Simulation summary

r2SCAN+rVV10 gives C8H7BrClNO (space group P21/c, #14) a distance to the next valence band of 0.00 eV.
DFT (r2SCAN) gives Mg3WN4 (space group Pmn21, #31) a field gradient Vzz (W) of 9.51 ×10²¹ V/m² and a field gradient's asymmetry (W) of 0.20.
hybrid DFT (HSE06) gives Pb4O(BO3)(PO4) (space group P21/c, #14) a theoretical least direct gap of 4.01 eV, a theoretical band gap with spin-orbit coupling of 3.69 eV and a theoretical least direct gap with spin-orbit coupling of 3.79 eV.
r2SCAN+rVV10 gives BiIn2CrS6 (space group P21/m, #11) a volume of 23.4 Å³/atom.